Calculated properties

formula  case  method  remark  XPS binding-energy shift of Si 2p from the same atom's defect-free value [eV]  contribution of initial-state effects to the silicon 2p XPS shift compared with the same atom without the defect [eV]  final-state contribution to the Si 2p core-level shift relative to the same atom without the defect [eV]
SiO2 on Si(111)  Si atom (bonded to 3 O at 1.62 to 1.66 Å and 1 Si at 2.55 Å; 1.4 Å from the defect's centre; 5.1 Å into the amorphous SiO2 from the interface) at an O vacancy (charge 0; 3.8 Å into the amorphous SiO2 from the interface) in a stack  PBEsol ΔSCF on HSE06 geometries  atoms' shifts narrowly missed their lab check; one small model of the interface; the frozen core made Si's shifts 12% too large in test molecules  -0.68  0.01  -0.69